First-principles data

Task: estimate the r2SCAN result for orthorhombic lithium tantalum oxide LiTa3O8 in #65.
Answer: self-trapping energy for holes 0.40 eV, ε_STH − ε_VBM 1.54 eV and STH level depth on oxygen 1.54 eV

Task: estimate the r2SCAN result for tetragonal lithium calcium hafnium fluoride Li2CaHfF8 in #82.
Answer: self-trapping energy for holes 1.96 eV and ε_STH − ε_VBM 5.35 eV

Task: estimate the r2SCAN+rVV10 result for trigonal Ho2CF2 in #164 (remark: no self-trapped carrier was found).
Answer: self-trapping energy for holes 0.00 eV

Q: What does r2SCAN give for tetragonal LaZnPO in #129 (remark: no self-trapped carrier was found)?
A: The self-trapping energy for holes is 0.00 eV.